Computed values

Formula & Space group & Case & Theory & Remark & Conduction band minimum below the vacuum level [eV] & measured \\
\hline
Si₂CGe & No. 160 & (112̄0)-oriented surface, 3.6 Å thick layer & PW91 & - & 4.0 & - \\
chalcopyrite silver gallium ditelluride & - & (110)-oriented surface, 4.4 Å thick layer & PBEsol & - & 3.8 & - \\
Al₂NP & No. 160 & (112̄0)-oriented surface, 10.3 Å thick layer & rSCAN & - & 4.0 & - \\
Bi₃SbS₂TeSe₃ & No. 8 & atomically thin sheet, 1L & r2SCAN+D3(BJ) & doubtful & 5.1 & - \\
rhombohedral moly disulfide & - & atomically thin sheet, 3-layer stack & PBE+rVV10L & doubtful & 4.3 & MoS2 (P63/mmc): electron affinity 4 eV \\
thenardite (Na2SO4) & Fddd & (001) surface, 15.6 Å film & PBE & - & 2.2 & - \\
4H-carborundum & - & (101̄0)-oriented surface, H-terminated 8.1 Å slab & PBE & - & 2.3 & - \\
ilmenite TiFeO₃ & No. 148 & (101̄1)-oriented surface, 8.3 Å thick layer & r²SCAN & - & 3.9 & - \\
BiSbTe₃ & No. 160 & atomically thin sheet, 2-layer stack & PBE+D3(BJ) & doubtful & 4.4 & - \\
BaHfTe₃ & No. 62 & (100)-oriented surface, 8.0 Å thick layer & PBEsol & - & 4.5 & - \\
wolframite-type manganese tungsten oxide & - & (001)-oriented surface, 5.0 Å thick layer & PBEsol & - & 4.2 & - \\
Bi₂Sb₂SeTe₅ & - & atomically thin sheet & r²SCAN & - & 4.5 & - \\
Al2PAs & P3m1 & (11-20) surface, 3.9 Å film & r²SCAN & - & 3.7 & - \\
MgCdZnO₃ & No. 156 & (112̄0)-oriented surface, 5.0 Å thick layer & PBE & - & 4.1 & - \\
ordered MoTe₀.₅S₁.₅ & No. 8 & atomically thin sheet, 2-layer stack & PBE+D3(BJ) & doubtful & 3.6 & - \\
Ge₅SSeTe₃ & No. 8 & (010)-oriented surface, 4.1 Å thick layer & LDA & - & 4.1 & - \\
InAlGa2P4 & Cm & (010) surface, 5.9 Å film & PBE & - & 4.5 & - \\
ordered WS₁.₅Se₀.₅ & No. 8 & atomically thin sheet, 2-layer stack & optB88-vdW & doubtful & 3.7 & - \\
ordered GaP₀.₅As₀.₅ & No. 156 & (112̄0)-oriented surface, 7.8 Å thick layer & revPBE & - & 3.7 & - \\
α-platinic oxide & No. 164 & atomically thin sheet, 3-layer stack & PBE+D3(BJ) & - & 5.5 & - \\
SnGe2Te3 & Cm & (010) surface, 4.3 Å film & LDA & - & 4.3 & - \\
wurtzite GaSb & P63mc & (11-20) surface, 8.6 Å film & PBE & - & 3.6 & GaSb (cubic, F-43m): electron affinity 4.06 eV (300 K) \\
BiSbSTe2 & C2/m & sheet, 1 layer & PBE+D3 & - & 3.7 & - \\
BeZnO2 & P3m1 & (11-20) surface, 8.9 Å film & LDA & - & 3.5 & - \\
vacancy-ordered double perovskite dicesium tin hexaiodide & - & (111)-oriented surface, 6.7 Å thick layer & PBEsol+D3(BJ) & - & 5.1 & - \\
3R-tungsten(IV) sulfide & No. 160 & atomically thin sheet, 1L & rev-vdW-DF2 & - & 4.0 & - \\
Al₃P₂As & No. 156 & (112̄0)-oriented surface, 9.8 Å thick layer & HSE06@PBE & - & 4.4 & - \\
wurtzite zinc monosulfide & No. 186 & (101̄0)-oriented surface, 6.5 Å thick layer & HSE06 & - & 2.9 & ZnS (phase not stated): electron affinity 3.9 eV (300 K) \\
orthorhombic stannous sulfide & No. 62 & (110)-oriented surface, 7.6 Å thick layer & PBE0@PBE & - & 3.6 & SnS (Pnma): electron affinity 3.65 eV (single crystal, 300 K, XPS and IPES) \\
ordered Ga₀.₅Al₀.₅Sb & No. 160 & (112̄0)-oriented surface, 8.8 Å thick layer & HSE06@PBE & - & 3.7 & - \\
ZrPt₂Se₂S₄ & - & atomically thin sheet & PBE & - & 4.7 & - \\
c-boron monophosphide & - & (110)-oriented surface, 20.8 Å thick layer & r²SCAN & - & 5.1 & - \\